{"formula": "tetragonal ZnPd₂V", "sg": "P4/mmm", "case": "neutral missing vanadium atom, 32-atom cell", "xc": "r2SCAN+SOC", "average DOS within approximately ±0.4 eV of the Fermi level [states/eV per atom]": 0.680}
{"formula": "tetragonal AuPd₂La₅", "sg": "I4/mcm", "case": "neutral missing Au atom, 32-atom cell", "xc": "r²SCAN", "average DOS within approximately ±0.4 eV of the Fermi level [states/eV per atom]": 1.083}
{"formula": "orthorhombic SnRbCl₃", "sg": "Amm2", "xc": "HSE", "electron band mass [m_0]": 0.42}
{"formula": "triclinic Ni₄Ta₅P₄", "sg": "P-1", "xc": "r²SCAN", "lattice parameter along the a axis [Å]": 3.503, "b lattice parameter [Å]": 7.209, "lattice constant c [Å]": 7.209}
{"formula": "tetragonal ZnPt₂Rh (100)", "sg": "I4/mmm", "case": "3.8 Å film", "xc": "optPBE-vdW", "vacuum work function [eV]": 5.44}
{"formula": "monoclinic Ti₂TaSi₃", "sg": "P2/m", "case": "neutral missing Si atom (next to 4 Si, 4 Ta and 4 Ti), 36-atom cell", "xc": "r²SCAN", "average DOS within approximately ±0.4 eV of the Fermi level [states/eV per atom]": 0.561}
{"formula": "Ba3UAgS6", "sg": "R-3c", "case": "Pa substituting for U, 1 in 4", "xc": "HSE", "total magnetic moment per cell [Bohr magnetons]": 3, "highest spin magnetic moment among all atomic sites [Bohr magnetons]": 1.115}
{"formula": "rhombohedral Sn₃TiS₆Se₂", "sg": "R-3m", "case": "Cl replacing Se, 1 in 4", "xc": "r²SCAN", "reflectance R at λ = 589 nm [%]": 26.02, "n(589 nm)": 2.873, "optical extinction coefficient at a wavelength of 589 nm": 0.731, "n(193 nm)": 2.095, "optical extinction coefficient at a wavelength of 193 nm": 2.064}
{"formula": "cubic Au₃La₃Sb₄", "sg": "I-43d", "case": "Bi replacing Sb, 1 in 16", "xc": "PET-OMAD-S (machine-learned potential)", "substitution energy E_sub [eV]": 0.35}
{"formula": "orthorhombic Pd₂Ca₅Ge", "sg": "Fmmm", "xc": "HSE", "average DOS within approximately ±0.4 eV of the Fermi level [states/eV per atom]": 0.436}
{"formula": "monoclinic ordered Ba₀.₂₅Sr₀.₇₅CaSn", "sg": "Pm", "xc": "PET-MAD-S 1.6 (machine-learned potential)", "K_0 [GPa]": 30}
{"formula": "Au2AgIn2", "sg": "Pmmn", "case": "neutral In vacancy (10-fold site), 30-atom cell, from the pure elements", "xc": "GGA-PBEsol", "ΔE_f [eV]": 1.38}